PET-OMat-S (machine-learned potential) predicts that TiWMoIr (space group F-43m) has a lowest optical phonon at the zone centre (negative if imaginary) of 127.5 cm⁻¹.

DFT-PBEsol predicts that Cu2AgNi (space group P2/m) has a lowest optical phonon at the zone centre (negative if imaginary) of 82.39 cm⁻¹, an electron-phonon coupling constant λ of 0.105 and an electrons' mean free path at 300 K of 27.15 nm.

PET-OMAD-S (machine-learned potential) predicts that HfCu2BaTe4 (space group I222) has a lowest optical phonon at the zone centre (negative if imaginary) of -54.45 cm⁻¹.

PET-OMat-S (machine-learned potential) gives NbCu2 (space group Immm) (on the lattice of NbNi2) a lowest optical phonon at the zone centre (negative if imaginary) of 179.3 cm⁻¹.